First-principles data

compound	space group	functional	net spin moment [Bohr magnetons per atom]
PtCd	P213	r2SCAN	0.0
K2La2Se3	R-3m	r2SCAN+rVV10	0.0
Co₂LaNaO₅	No. 19	r2SCAN+U	0.0
In₂Ni₃Sb	No. 71	LDA	0.0